Computed values

r²SCAN gives V_Pt–V_Al complex in Pt2Al3 [P-3m1] (remark: not checked against measurements; a lower path may exist) a migration volume in the basal plane of -6.1 Å³, a Vineyard attempt frequency in the basal plane of 950 THz and an unstable-mode frequency (magnitude) at the saddle point for a jump in the ab plane of 2.2 THz.

r2SCAN on HSE06 geometries gives interstitial nitrogen (N_i) in 3C-silicon carbide (3C polytype, charge 0, spin 1/2, about C2v symmetry, nucleus: C with 4 Si at 1.90 to 1.92 Å, 3.08 Å from the atom with the most spin, mean of 2 alike) a local spin population from Voronoi analysis of 0.009 electrons.

B2GP-PLYP-D3(BJ)//ωB97X-D3(BJ) gives gaseous TeMe(CF3) (name: methyl(trifluoromethyl)tellurium) (remark: not checked against measurements) a vertical ionization energy of 8.73 eV, a first adiabatic ionization energy of 8.59 eV, an adiabatic EA of 0.44 eV and a vertical detachment energy (VDE) of the anion of 1.59 eV.

HSE predicts that wurtzite AlN doped with 33.3% Lu on the cation sites (zero stress, single Al32Lu16N48 SQS, monodomain state) (remark: the same calculation in r2SCAN+rVV10 missed its lab check) has a d33 piezoelectric coefficient of 17.5 pm/V, a d31 piezoelectric coefficient of -7.0 pm/V, a d15 piezoelectric coefficient of -3.5 pm/V and a substrate-clamped piezoelectric response d33,f along c of 9.63 pm/V.